DFT results

AuCu3-type Al$_3$Pu, +4.5% equibiaxial strain in (001) by DFT-PBEsol (remark: doubtful: the result may have an error that comes from the set-up or the analysis) → maximum site-projected spin moment 4.897 μ_B
CrF$_6$Ni (R$\bar{3}$), -2% equibiaxial strain in (0001) by LDA+U → maximum site-projected spin moment 1.920 μ_B
CeAuOS (Cmme), +5.4% shear strain between [010] and [001] by DFT-HSE06 → maximum site-projected spin moment 0.948 μ_B
F$_2$Mn (P4/nbm) by DFT-r2SCAN → maximum site-projected spin moment 4.640 μ_B; vs observed: F2Mn (rutile, P42/mnm): ordered moment 5 μB (for Mn)